Calculated properties

| Crystal | System | Functional | Remark | Result |
|---|---|---|---|---|
| wet-etch step in which aqueous F⁻ breaks the Ge-O bond of the GeO<sub>2</sub> cluster model Ge(OH)<sub>3</sub>-OGe(OH)<sub>3</sub> | no extra explicit H2O, [etchant] = 1 M, associative mechanism | r2SCAN-D4/SMD//B3LYP-D4 | this method missed its lab check; the vibrations don't confirm a saddle; with so few waters the separated reactants lie too high, so the etchant seems too reactive | Gibbs energy of the second transition state relative to the separated reactants (Ge-O breaks, 25 °C) -32.4 kJ/mol |
| bond-breaking attack by aqueous HF, with H<sub>3</sub>O⁺ present, on the Ti–O bond of the Ti-silicate model cluster Ti(OSiH<sub>3</sub>)<sub>2</sub>(OH)–OSiH<sub>3</sub> | reactants plus 3 explicit H2O, preformed etchant complex conc. 1 M, incoming group attaches to the metal first | ωB97M-V/C-PCM//B3LYP-D4 | this method missed its lab check; in ωB97M-V/SMD it lies below a neighboring minimum, so is no barrier from that side; includes the metal's uptake of water; the metal may hold too few waters; forms with a further bridge, which can be much lower, were left out | Gibbs energy of the second transition state relative to the separated reactants (H transfer, 25 °C) -29.8 kJ/mol |
| aqueous-phase reaction SiH<sub>3</sub>-SiH<sub>3</sub> + OH⁻ (Si–Si cleavage, Si cluster model) | no extra explicit H2O, [etchant] = 1 M, associative mechanism | DLPNO-CCSD(T)/CBS//B3LYP-D4 plus ωB97M-V/SMD solvation | this method missed its lab check; no saddle was found, so a constrained structure stands in for it; in ωB97M-V/SMD it lies below a neighboring minimum, so is no barrier from that side; with so few waters the separated reactants lie too high, so the etchant seems too reactive | Gibbs energy of the second transition state relative to the separated reactants (Si-Si breaks, 25 °C) -12.6 kJ/mol |
| wet-etch step in which aqueous F⁻ breaks the Si-Ge bond of the SiGe cluster model SiH<sub>2</sub>(GeH<sub>3</sub>)-GeH<sub>3</sub> | with 2 extra explicit water molecules and 1 M etchant, via an associative route | ωB97M-V/SMD//B3LYP-D4 | this method missed its lab check; no saddle was found, so a constrained structure stands in for it; in ωB97M-V/SMD it lies below a neighboring minimum, so is no barrier from that side | Gibbs energy of the second transition state relative to the separated reactants (Si-Ge breaks, 25 °C) 49.9 kJ/mol |
| aqueous cleavage of the Ge-Ge bond of Ge(OGeH3)(GeH3)2-GeH3 (a cluster model of germanium under its native oxide) by HF | direct reaction in 1 M etchant without forming an adduct, 3 extra explicit solvent waters | ωB97M-V/SMD//B3LYP-D4 | this method missed its lab check; in ωB97M-V/SMD it lies below a neighboring minimum, so is no barrier from that side | Gibbs energy of the second transition state relative to the separated reactants (H transfer, 25 °C) 121.4 kJ/mol |
| aqueous H<sub>3</sub>PO<sub>4</sub> cleaving the Si-O bond of Si(C(CH<sub>3</sub>)<sub>3</sub>)(OH)<sub>2</sub>-OSiH<sub>3</sub> (low-k film or silane monolayer, cluster model) | with 3 extra explicit water molecules and 1 M etchant, via an associative route | ωB97M-V/SMD//B3LYP-D4 | this method missed its lab check; in ωB97M-V/SMD it lies below a neighboring minimum, so is no barrier from that side | Gibbs energy of the second transition state relative to the separated reactants (H transfer, 25 °C) 90.2 kJ/mol; Gibbs energy of the third transition state relative to the separated reactants (H transfer, 25 °C) 94.7 kJ/mol |
| the aqueous cleavage of the Al-P bond of AlCl2(H2O)-PH2 (a cluster model of AlP) by H3PO4 | 3 further explicit waters, etchant at 1 mol/L, a path on which the metal first binds the new group | LC-ωPBE-D3(BJ)/SMD//B3LYP-D4 | this method missed its lab check; the vibrations don't confirm a saddle; includes the metal's uptake of water; the metal may hold too few waters | Gibbs energy of the second transition state relative to the separated reactants (Al-O forms, 25 °C) -41.0 kJ/mol |
| HF/HCl etching of the Si–O bond of Si(OH)<sub>2</sub>–O in the cyclic cluster Si(OH)<sub>2</sub>O(SiH<sub>2</sub>O) modelling strained SiO<sub>2</sub>, in aqueous solution | associative reaction path, 1 M etchant as a preformed complex, 3 added explicit waters | PBE0-D3(BJ)/SMD//B3LYP-D4 | this method missed its lab check; no saddle was found, so a constrained structure stands in for it; in ωB97M-V/SMD it lies below a neighboring minimum, so is no barrier from that side | Gibbs energy of the second transition state relative to the separated reactants (Si-O breaks and H transfer, 25 °C) -23.7 kJ/mol |
| the aqueous oxidation of the Ge-Si bond of Ge(SiH3)(OH)2-SiH3 (a cluster model of SiGe) by H2O2 | 1 further explicit water, etchant at 1 mol/L, multistep oxidation | r2SCAN-D4/SMD//B3LYP-D4 | this method missed its lab check; no saddle was found, so a constrained structure stands in for it; in ωB97M-V/SMD it lies below a neighboring minimum, so is no barrier from that side | Gibbs energy of the second transition state relative to the separated reactants (Ge-Si breaks, 25 °C) 78.6 kJ/mol |
| Ti–N bond cleavage in Ti(OH)<sub>3</sub>-NHTi(OH)<sub>3</sub> (a cluster model of an oxidized titanium nitride surface) by HCl in aqueous solution | reactants plus 3 explicit H2O, preformed etchant complex conc. 1 M, incoming group attaches to the metal first | r2SCAN-D4/SMD//B3LYP-D4 | this method missed its lab check; no saddle was found, so a constrained structure stands in for it; includes the metal's uptake of water; the metal may hold too few waters; forms with a further bridge, which can be much lower, were left out | Gibbs energy of the second transition state relative to the separated reactants (Ti-N breaks, 25 °C) -35.6 kJ/mol |
| the aqueous cleavage of the Mo-O bond of MoO2(OH)-OMoO2OH (a cluster model of MoO3) by HBr | 3 further explicit waters, etchant at 1 mol/L, its parts already together, a path on which the metal first binds the new group | ωB97M-V/C-PCM//B3LYP-D4 | this method missed its lab check; the vibrations don't confirm a saddle; includes the metal's uptake of water; the metal may hold too few waters; forms with a further bridge, which can be much lower, were left out | Gibbs energy of the second transition state relative to the separated reactants (Mo-O breaks, 25 °C) 3.8 kJ/mol |
| the aqueous cleavage of the Si-O bond of SiF3-OGa(OH)2(H2O) (a cluster model of a silicate of Ga) by HF2⁻ | 3 further explicit waters, etchant at 1 mol/L, associative path | r2SCAN-D4/SMD//B3LYP-D4 | this method missed its lab check; in ωB97M-V/SMD it lies below a neighboring minimum, so is no barrier from that side; includes the metal's uptake of water; the metal may hold too few waters; forms with a further bridge, which can be much lower, were left out | Gibbs energy of the second transition state relative to the separated reactants (2 H transfers, 25 °C) -46.4 kJ/mol; Gibbs energy of the fourth transition state relative to the separated reactants (3 H transfers, 25 °C) -40.5 kJ/mol |
| bond-breaking attack by aqueous HF, with H<sub>3</sub>O⁺ present, on the Hf–O bond of the Hf-silicate model cluster Hf(OSiH<sub>3</sub>)<sub>2</sub>(OH)–OSiH<sub>3</sub> | reactants plus 3 explicit H2O, preformed etchant complex conc. 1 M, incoming group attaches to the metal first | ωB97M-V/SMD//B3LYP-D4 | this method missed its lab check; in ωB97M-V/SMD it lies below a neighboring minimum, so is no barrier from that side; includes the metal's uptake of water; the metal may hold too few waters; forms with a further bridge, which can be much lower, were left out | Gibbs energy of the second transition state relative to the separated reactants (H transfer, 25 °C) -97.1 kJ/mol |
| peroxyacetic acid/HF oxidation of the Ge-Ge bond in Ge(GeH<sub>3</sub>)<sub>2</sub>(OH)-GeH<sub>3</sub>, a cluster model of germanium, in water | 3 additional explicit water molecules, 1 M preassociated etchant, stepwise oxidation | ωB97M-V/C-PCM//B3LYP-D4 | this method missed its lab check; probably too high, as this functional overestimates saddles with a long O-O bond | Gibbs energy of the second transition state relative to the separated reactants (2 Ge-O bonds form, Ge-Ge breaks and O-O breaks, 25 °C) 117.1 kJ/mol |
| aqueous cleavage of the Si-C bond of SiF3-C≡CH (a cluster model of a low-k film, as made or after a plasma) by water | extra explicit H2O: 3, medium: pure water, mechanism: associative | DLPNO-CCSD(T)/CBS//B3LYP-D4 plus ωB97M-V/SMD solvation | this method missed its lab check; in ωB97M-V/SMD it lies below a neighboring minimum, so is no barrier from that side | Gibbs energy of the second transition state relative to the separated reactants (H transfer, 25 °C) 14.6 kJ/mol |
| Si-Si bond oxidation of Si(OH)<sub>3</sub>-Si(SiH<sub>3</sub>)(GeH<sub>3</sub>)<sub>2</sub> (SiGe cluster model) by peracetic acid in aqueous solution | 1 M etchant, +3 explicit H2O, multi-step oxidation | r2SCAN-D4/SMD//B3LYP-D4 | this method missed its lab check; in ωB97M-V/SMD it lies below a neighboring minimum, so is no barrier from that side | Gibbs energy of the second transition state relative to the separated reactants (H transfer, 25 °C) 36.9 kJ/mol |